Computed values

1. HfZrTa2O9 in Pm: DFT-HSE06 calculated smallest direct gap 4.63 eV, crystal density 7.10 g cm⁻³, formation energy with respect to competing phases 12 meV atom⁻¹